Computed values

| Compound | Symmetry | Case | Functional | Remark | Result |
|---|---|---|---|---|---|
| ZnNiCo$_2$Zr$_4$ | R$\bar{3}$m, No. 166 | - | PBEsol | - | lowest zone-center optical phonon frequency (negative if imaginary) -29.18 cm⁻¹ |
| AuMgRbTe$_2$ | Cmme, No. 67 | - | PET-MAD-S 1.6 (machine-learned potential) | - | lowest zone-center optical phonon frequency (negative if imaginary) 20.44 cm⁻¹ |
| GaSr$_3$ | P4/mmm, No. 123 | - | PBEsol | - | lowest zone-center optical phonon frequency (negative if imaginary) 52.92 cm⁻¹ |
| Al$_3$Fe$_5$ | Cmmm, No. 65 | - | r²SCAN | doubtful: it relaxed to a cell whose proportions differ from the given one's by over 8% | lowest zone-center optical phonon frequency (negative if imaginary) -39.01 cm⁻¹; power reflection coefficient at 589 nm 50.41 %; real refractive index (589 nm) 3.047; extinction coefficient at 589 nm 2.864; real refractive index (193 nm) 1.910; extinction coefficient at 193 nm 2.002 |
| Al$_4$CuRh$_2$ | I4/mmm, No. 139 | - | PBEsol | - | lowest zone-center optical phonon frequency (negative if imaginary) 101.9 cm⁻¹ |
| AlGa$_5$Sb$_4$As$_2$ | Cm, No. 8 | - | PET-OMat-S (machine-learned potential) | - | lowest zone-center optical phonon frequency (negative if imaginary) 42.78 cm⁻¹ |
| Cd$_3$HgSeTe$_3$ | Cm, No. 8 | - | PET-OMAD-S+D3(BJ) (machine-learned potential) | - | lowest zone-center optical phonon frequency (negative if imaginary) 16.88 cm⁻¹ |
| ScSiO | R$\bar{3}$m, No. 166 | - | PBEsol | - | lowest zone-center optical phonon frequency (negative if imaginary) 156.7 cm⁻¹; threshold energy for strong absorption (10 per micrometer) 1.390 eV; power reflection coefficient at 589 nm 37.89 %; real refractive index (589 nm) 3.859; extinction coefficient at 589 nm 1.115; real refractive index (193 nm) 1.839 |
| NiCo$_2$ | P$\bar{3}$m1, No. 164 | - | MACE-MPA-0 (machine-learned potential) | - | lowest zone-center optical phonon frequency (negative if imaginary) 113.4 cm⁻¹ |
| CdZrN2 | I41/amd | - | PBEsol | - | lowest zone-center optical phonon frequency (negative if imaginary) -56.74 cm⁻¹ |
| In$_2$AgAsSe$_2$ | I$\bar{4}$m2, No. 119 | - | PBEsol | - | lowest zone-center optical phonon frequency (negative if imaginary) 30.63 cm⁻¹ |
| AgW$_4$ | I4/m, No. 87 | - | HSE06 | - | lowest zone-center optical phonon frequency (negative if imaginary) 121.0 cm⁻¹ |
| TlY$_3$ | Pm$\bar{3}$m, No. 221 | (111)-plane biaxial strain: +1.5%, cell clamped out of plane | LDA | - | lowest zone-center optical phonon frequency (negative if imaginary) 80.16 cm⁻¹ |
| Ga$_5$InAg | P4/mmm, No. 123 | - | PBEsol | - | lowest zone-center optical phonon frequency (negative if imaginary) 31.15 cm⁻¹ |
| RuTi3Ni4Ge4 | P3m1 | - | PET-OMat-S (machine-learned potential) | - | lowest zone-center optical phonon frequency (negative if imaginary) 24.72 cm⁻¹ |
| Ga$_4$ZnAs$_4$S | R3m, No. 160 | - | PET-OMAD-S (machine-learned potential) | - | lowest zone-center optical phonon frequency (negative if imaginary) 40.78 cm⁻¹ |
| V4Fe7RhSi4 | P-43m | - | MACE-MPA-0 (machine-learned potential) | - | lowest zone-center optical phonon frequency (negative if imaginary) 134.2 cm⁻¹ |
| ordered Sn$_{0.5}$Si$_{6.5}$C | P$\bar{4}$2m, No. 111 | - | MACE-MPA-0 (machine-learned potential) | - | lowest zone-center optical phonon frequency (negative if imaginary) 80.79 cm⁻¹ |
| PbTeWO$_6$ | P3, No. 143 | - | PET-OMat-S (machine-learned potential) | - | lowest zone-center optical phonon frequency (negative if imaginary) 69.09 cm⁻¹ |
| Ge$_3$SeTe$_2$ | P3m1, No. 156 | - | PET-OMAD-S (machine-learned potential) | - | lowest zone-center optical phonon frequency (negative if imaginary) 61.95 cm⁻¹ |
| UFe2P2 | P4/nmm | (001) in-plane biaxial strain of +1.5% | PBEsol | - | lowest zone-center optical phonon frequency (negative if imaginary) 70.04 cm⁻¹ |
| C$_6$H$_4$N$_2$Se | P2$_1$/c, No. 14 | at 1.5 GPa | HSE06+D3(BJ) | - | lowest zone-center optical phonon frequency (negative if imaginary) 37.22 cm⁻¹ |
| CoCu4Ti7 | Cmm2 | - | EAM (force field) | - | lowest zone-center optical phonon frequency (negative if imaginary) -34.50 cm⁻¹ |
| Zn$_2$RbCl$_5$ | C2, No. 5 | - | PET-MAD-S 1.6 (machine-learned potential) | - | lowest zone-center optical phonon frequency (negative if imaginary) 26.08 cm⁻¹ |